Computed values

Hf4S3Se3Te2 [P1], neutral Te-on-Se antisite (site 2 of 3), 24-atom cell, from the pure elements
functional: rVV10
remark: doubtful: it relaxed to a cell whose proportions differ from the given one's by over 8%
formation enthalpy: 0.86 eV

Cs4CaF5 [I4/m], neutral Cs-site vacancy, 30-atom cell, chemical potentials of the pure elements
functional: DFT (LDA)
remark: doubtful: it includes the strain energy of another functional's geometry
formation enthalpy: 0.63 eV

Y2InP [R-3m]
functional: SevenNet-0 (machine-learned potential)
bulk modulus B: 65 GPa

MgRuNi2C [P4/mmm]
functional: vdW-DF-cx
remark: doubtful: the average over energy may be far from the value at the Fermi level itself, and can even change the other way
density of states within about 0.4 eV of the Fermi energy: 0.491 states/eV per atom

Ba3SrNb2O9 [P-3m1], Lu substituting for Ba (12-fold site), site fraction 1/9
functional: r2SCAN+D3(BJ)-ATM
total magnetic moment per cell: 1 Bohr magnetons
maximum spin magnetic moment on a single atom: 0.083 Bohr magnetons

NpAl3 [Pm-3m], neutral Np-site vacancy, Al-rich case, periodic cell with 32 atoms
functional: DFT (PBEsol)
formation enthalpy: 1.95 eV

V2MnRu3 [P4/mmm], (101) surface plane, t_film = 11.3 Å
functional: DFT (r2SCAN)
remark: not the ground state
density of states within about 0.2 eV of the Fermi energy: 0.611 states/eV per atom
electron spin polarization in an energy window around E_F: 37.61 %
maximum spin magnetic moment on a single atom: 4.149 Bohr magnetons

MoCo3Ni4 [I4/mmm], (100) surface plane, t_film = 6.9 Å
functional: DFT (PBEsol)
remark: doubtful
density of states within about 0.2 eV of the Fermi energy: 1.273 states/eV per atom
electron spin polarization in an energy window around E_F: -30.59 %
maximum spin magnetic moment on a single atom: 1.881 Bohr magnetons

Zr2TaMoC4 [R3m], (11-20) surface plane, t_film = 8.0 Å
functional: hybrid DFT (HSE06)
computed band gap: 0.00 eV

TiPd6Ni [P4/mmm], neutral Ni vacancy, 32-atom cell
functional: DFT (PBEsol)
remark: doubtful
mean outward displacement of first-shell atoms from the defect site: 0.001 angstrom
greatest distance moved by any host atom: 0.037 angstrom

BaRhAg2In4 [R-3m], (11-20) surface, 4.6 Å film
functional: DFT (PBEsol)
WF: 3.68 eV

LaIr2Al3 [P6/mmm], Y substituting for La, site fraction 1/6
functional: DFT (PBEsol)
substitutional energy: -0.33 eV

Cd2HgS2Se [Cmc21], (100) surface plane, t_film = 6.3 Å
functional: DFT (LDA)
E_vac − E_CBM: 4.46 eV

FeCoPt2 [I4/mmm]
functional: DFT (PBEsol)
density of states within about 0.4 eV of the Fermi energy: 0.870 states/eV per atom
electron spin polarization in an energy window around E_F: -42.20 %
maximum spin magnetic moment on a single atom: 3.017 Bohr magnetons

Nb2Te3 [P21/m], (110) surface, 9.5 Å film
functional: DFT (PBEsol)
density of states within about 0.2 eV of the Fermi energy: 0.312 states/eV per atom

BaAg3Sn [I4mm], Cd substituting for Ag (5-fold site), site fraction 1/15
functional: r2SCAN+D3(BJ)
substitutional energy: -0.33 eV

Bi2SSeI2 [Pm], nanosheet, 2-layer stack
functional: HSE06+D3
remark: doubtful
ionization potential (IP): 6.45 eV

CdTe [Pnma], (100) surface plane, t_film = 14.1 Å
functional: DFT (PBEsol)
computed band gap: 0.67 eV
experiment: bulk CdTe (cubic, F-43m): band gap 1.44 eV (direct)

CrCu8 [I4/mmm], (001) surface, 3.6 Å film
functional: DFT (PBEsol)
net magnetization: 0.49 Bohr magnetons per atom

InGa4P4As [R3m]
functional: r2SCAN+D4
computed largest energy gap near the Fermi level: 1.469 eV
computed energy gap between occupied and unoccupied states: 1.469 eV

CsMg2Zn2As3 [Pmmm], neutral Mg vacancy, 32-atom cell, from the pure elements
functional: mBEEF
remark: doubtful: it includes the strain energy of another functional's geometry
formation enthalpy: 2.96 eV

Al4PAs2Sb [Amm2], Te substituting for As, site fraction 1/12
functional: hybrid DFT (HSE06)
remark: doubtful: it includes the strain energy of another functional's geometry
substitutional energy: 1.33 eV

Be2Ge2PAs3 [C2], In substituting for Ge, 8.33% In
functional: hybrid DFT (HSE06)
computed largest energy gap near the Fermi level: 1.261 eV
computed energy gap between occupied and unoccupied states: 0.000 eV

InGaS2Se [Cmc21], nanosheet, 2-layer stack
functional: HSEsol
computed band gap: 2.63 eV

Zr3PdAu2Zn3 [P-62m], (10-10) surface plane, t_film = 19.3 Å
functional: optB88-vdW
WF: 4.37 eV

La2Rh3PtP4 [C222], neutral La-site vacancy, 30-atom cell, chemical potentials of the pure elements
functional: vdW-DF2
remark: doubtful: it includes the strain energy of another functional's geometry
formation enthalpy: 3.33 eV

MgLa2YN [P4/mmm], neutral Mg vacancy, 30-atom cell, from the pure elements
functional: PET-MAD-S 1.6 (machine-learned potential)
formation enthalpy: 1.39 eV

Hf3BSe3 [P21/m], (010) surface, 3.6 Å film
functional: hybrid DFT (HSE06)
E_vac − E_CBM: 4.07 eV

V4AlB5 [Amm2]
functional: PET-MAD-S 1.6 (machine-learned potential)
volume per atom: 9.5 Å^3/atom

NaBH3 [P-1], (010) surface plane, t_film = 12.7 Å
functional: r2SCAN+D3(BJ)
ionization potential (IP): 4.93 eV

MgZn3S2TeSe [Pm]
functional: WC
hole effective mass m_h* harmonically averaged over directions: 0.328 m₀
ΔE_mix vs. Pm MgZn3S2Te2 and Pm MgZn3S2Se2: -11.50 meV atom⁻¹

PtPdF5 [C2/c]
functional: hybrid DFT (HSE06)
density of states within about 0.4 eV of the Fermi energy: 0.322 states/eV per atom